Simulation summary

B2 lanthanum arsenide
functional: r2SCAN+rVV10
shortest La–As distance: 3.23 Å